DFT results

Within rev-vdW-DF2, Ru(CH2CHCH2)2(cod) adsorbed on Ru(0001) precovered with 1.9 CH2CHCH2 per nm² (1.59 nm² cell, cod: 1,5-cyclooctadiene) is found to have a d_min(C–Ru), adsorbate C to surface Ru of 2.27 Å, a d_min(H–Ru), adsorbate H to surface Ru of 1.99 Å, a maximum Ru–C bond distance in the adsorbate of 2.32 Å, a longest C-C bond length in the adsorbate of 1.54 Å and a maximum C–H bond distance in the adsorbate of 1.15 Å.